Simulation summary

[r2SCAN] trigonal indium niobium telluride InNb6Te8 (P-3): total magnetic moment per atom = 0.00 μB per atom
[r2SCAN] YCoC2 (Amm2), (102) surface, no spin: γ_surf = 1.75 J m-2
[r2SCAN] tetragonal intermetallic Ta8Ir (411) (I4/mmm): electron work function = 4.34 eV
[r2SCAN] EuPd2Si2 (I4/mmm): cell volume per atom = 17.8 A^3/atom
[r2SCAN] monoclinic calcium titanium oxide Ca2Ti3O8 (C2/m): high-frequency dielectric constant ε_∞ (r2SCAN) = 4.45
[r2SCAN] tetragonal intermetallic MnPt2 (118) (I41/amd): γ_surf = 1.93 J m-2
[r2SCAN] orthorhombic titanium germanide Ti2Ge (Pnma): ΔH_f = -0.63 eV per atom
[r2SCAN+rVV10] zinc blende GeSi (110): depth of the conduction band minimum below the vacuum level in semilocal DFT = 4.30 eV, semi-local DFT ionization potential (IP) = 5.02 eV
[HSE06] monoclinic ZnIn2GeN4 (Pc): calculated minimum direct band gap = 1.65 eV, calculated band gap including spin-orbit coupling = 1.65 eV
[r2SCAN+rVV10] hexagonal intermetallic ZrTi2 (21-31) (P6/mmm): electron work function = 3.52 eV
[r2SCAN] orthorhombic intermetallic ZrTi (Pmma): cell volume per atom = 20.5 A^3/atom
[r2SCAN] trigonal Zr18Al18C30Cl (P31m), no spin: cell volume per atom = 13.4 A^3/atom
[r2SCAN+rVV10] orthorhombic GaPSe2S2 (P222): crystal density = 3.34 g/cm³, formation energy with respect to competing phases = 54 meV atom⁻¹, cohesive energy per atom = 3.40 eV per atom
[r2SCAN] cubic intermetallic Na3Au2Sn (Fd-3m): cell volume per atom = 23.6 A^3/atom
[r2SCAN] HT-clinoenstatite magnesium metasilicate, V_O (q = 0): change in total supercell magnetisation on introducing a vacancy = 0.00 μ_B
[r2SCAN] rhombohedral zirconium iron nickel antimonide Zr2FeNiSb2 (0001) (R3m), no spin (remark: may be polar): γ_surf = 1.84 J m-2
[r2SCAN] SmTiNi (P4/nmm), (001) surface (remark: on (001), N next to Sm, H to Ni, Sm and Ti): final-state energy for NH3 dissociation onto adjacent sites (r2SCAN) = -2.10 eV
[RPBE] trigonal barium aluminum silicide BaAl2Si2 (10-11) (P-3m1): RPBE ΔE_ads(*O) = -0.931 eV
[r2SCAN+U] monoclinic BaCaVO(PO4)2 (10-2) (P21/c): cation-site H2O adsorption energy = -0.93 eV, cation-site CO adsorption energy = -0.34 eV, cation-site adsorption energy of CO relative to that of H2O = 0.59 eV
[r2SCAN] monoclinic ZnH2C4O4 (C2/c): shear modulus = 11 GPa, E = 28 GPa
[r2SCAN+rVV10] tetragonal Li2ZnSiS4 (I-42m): cell volume per atom = 18.8 A^3/atom
[r2SCAN0] Ge3SiO8 (P3221): calculated E_g = 7.25 eV
[r2SCAN] monoclinic Sc6SbSe5 (C2/m): bulk elastic modulus = 84 GPa
[r2SCAN+rVV10] orthorhombic calcium lead telluride CaPb3Te4 (Cmmm): total magnetic moment per atom = 0.00 μB per atom
[HSE06] triclinic sodium manganese oxide Na2Mn3O7 (P-1) (remark: the magnetic order is undecided): total magnetic moment per atom = 0.00 μB per atom
[r2SCAN] ScOsSi (Pnma): cell volume per atom = 16.1 A^3/atom
[the study of a defect (r2SCAN, against HSE06's band edges)] tetragonal indium aluminum phosphide InAlP2 (P-4m2), Au_In: defect formation energy at mid-gap under the most favorable growth conditions = 1.50 eV
[r2SCAN+rVV10] orthorhombic tantalum nickel boride TaNiB (010) (Cmcm), no spin: electron work function = 5.15 eV
[r2SCAN] Sr2Ir2O7 (Fd-3m) (remark: the magnetic order is undecided): total magnetic moment per atom = 0.09 μB per atom
[r2SCAN] tetragonal lanthanum silver oxysulfide (P4/nmm): crystal density = 6.50 g/cm³, formation energy with respect to competing phases = -16 meV atom⁻¹, cohesive energy per atom = 5.37 eV per atom; vs experiment: density = 6.3 g/cm³ (directly measured, not from X-ray cell, measured density)
[r2SCAN] Cu2Si (P-62m), (10-10) surface: γ_surf = 1.16 J m-2
[r2SCAN] orthorhombic indium vanadium tungsten oxide In12V3WO28 (Imm2): ΔH_f = -2.01 eV per atom